According to DFT-LDA, zincblende GeC (biaxial ε_∥ = +3%, (001) plane) has a mean atomic volume of 12 Å³ per atom.